Computed values

Within HSE06, tetragonal Be1 P2 Si1 (I-42d, No. 122) is found to have a theoretical least direct gap of 1.87 eV.